structurally rearranged amorphous SiO₂ carrying free OH groups after adsorbing 5.5 HF molecules per square nanometer, cell area 1.45 nm² / r2SCAN+rVV10 (remark: a rebuilt layer, which a real surface needn't reach; one patch of a glass that a learned potential made) / vacuum-level shift ΔE_vac from the unmodified surface, with the slab-interior potential as reference: 0.56 eV
I/InP(110) with 10.9 I atoms nm⁻² adsorbed on the originally clean surface, cell area 1.47 nm² / RPBE//r2SCAN+rVV10 (remark: a rebuilt layer, which a real surface needn't reach; r2SCAN+rVV10 missed its lab check on level shifts) / vacuum-level shift ΔE_vac from the unmodified surface, with the slab-interior potential as reference: 1.15 eV
Br-exchanged Ge(111):H (one H per top Ge atom) with 0.8 H per nm² converted to Br, cell area 1.25 nm² / r2SCAN+rVV10 (remark: this method missed its lab check on level shifts) / vacuum-level shift ΔE_vac from the unmodified surface, with the slab-interior potential as reference: 0.30 eV
surface obtained from clean α-MoO₃(010) by exchanging 1.5 O/nm² for 2 Cl apiece, cell area 1.29 nm² / HSE06//r2SCAN+rVV10 (remark: a rebuilt layer, which a real surface needn't reach; the slab may be too thin) / vacuum-level shift ΔE_vac from the unmodified surface, with the slab-interior potential as reference: -0.43 eV
Cu₂O(111) slab with 9.7 HBr per nm² adsorbed on its originally bare surface, cell area 1.24 nm² / RPBE//r2SCAN+rVV10 (remark: a rebuilt layer, which a real surface needn't reach) / vacuum-level shift ΔE_vac from the unmodified surface, with the slab-interior potential as reference: 0.25 eV
initially bare rutile GeO2(110), after replacing 5.6 O per nm² by S, cell area 1.07 nm² / RPBE//r2SCAN+rVV10 (remark: a rebuilt layer, which a real surface needn't reach; sensitive to the slab's thickness) / vacuum-level shift ΔE_vac from the unmodified surface, with the slab-interior potential as reference: -0.10 eV
initially bare tetragonal SrTiO3(001), TiO2-ended, after replacing 7.4 O per nm² by S, 1.21 nm² cell / r2SCAN+rVV10 (remark: a rebuilt layer, which a real surface needn't reach) / vacuum-level shift ΔE_vac from the unmodified surface, with the slab-interior potential as reference: 1.22 eV
diamond(111), with one H on each top C atom, after replacing 13.7 H per nm² by F, cell area 0.88 nm² / RPBE//r2SCAN+rVV10 (remark: r2SCAN+rVV10 missed its lab check on level shifts) / vacuum-level shift ΔE_vac from the unmodified surface, with the slab-interior potential as reference: 3.55 eV